Si(100)-2×1 with both atoms of every dimer capped by a single H, reaction Si-H* + B2H6 → Si-B2H5* + H2 (ligand exchange on a hydrogen-ended surface), 1.18 nm² cell
functional: transition-state theory on ωB97M-V//r2SCAN+rVV10 with a CCSD(T) cluster correction
remark: not checked against measurements; other bonds change too
log10 of the rate of crossing the barrier in s⁻¹ (from the gas at 1 Torr, per free site, 100 °C): -14.9
log10 of the rate of crossing the barrier in s⁻¹ (from the gas at 1 Torr, per free site, 200 °C): -11.1
log10 of the rate of crossing the barrier in s⁻¹ (from the gas at 1 Torr, per free site, 300 °C): -8.7
log10 of the rate of crossing the barrier in s⁻¹ (from the gas at 1 Torr, per free site, 400 °C): -6.9
log10 of the rate constant of crossing the barrier in s⁻¹ (from the adsorbed state, 100 °C): -7.7
log10 of the rate constant of crossing the barrier in s⁻¹ (from the adsorbed state, 200 °C): -3.5

α-quartz SiO2(0001) with 9.7 F per nm², etch step (*O)2SiF2 + CH3F(g) → (*O)SiF3 + *OCH3 (CH3F breaking the Si-O back bond), 1.44 nm² cell
functional: transition-state theory on RPBE//r2SCAN+rVV10
remark: r2SCAN+rVV10 missed its lab check on barriers
log10 of the rate of crossing the barrier in s⁻¹ (from the gas at 1 Torr, per free site, 25 °C): -55.5
log10 of the rate of crossing the barrier in s⁻¹ (from the gas at 1 Torr, per free site, 250 °C): -31.1
log10 of the rate of crossing the barrier in s⁻¹ (from the gas at 1 Torr, per free site, 600 °C): -17.9

clean Si₀.₅Ge₀.₅(001)-(2×1) with a_in-plane = a_Si (ε = −2.0%), reaction SiH4(g) → SiH3* + H* (dissociative adsorption; SiH3 goes to the Si atom and H to the Ge atom) at the two atoms of one dimer (bare Si and bare Ge), 2.36 nm² cell
functional: transition-state theory on HSE06-D3(BJ)//r2SCAN+rVV10
remark: r2SCAN+rVV10 missed its lab check on barriers; one random arrangement of the alloy
log10 of the rate of crossing the barrier in s⁻¹ (from the gas at 1 Torr, per free site, 400 °C): 1.9
log10 of the rate of crossing the barrier in s⁻¹ (from the gas at 1 Torr, per free site, 600 °C): 2.3
log10 of the rate of crossing the barrier in s⁻¹ (from the gas at 1 Torr, per free site, 800 °C): 2.5
log10 of the rate of crossing the barrier in s⁻¹ (from the gas at 1 Torr, per free site, 1000 °C): 2.7
log10 of the rate constant of crossing the barrier in s⁻¹ (from the adsorbed state, 400 °C): 8.0
log10 of the rate constant of crossing the barrier in s⁻¹ (from the adsorbed state, 600 °C): 8.9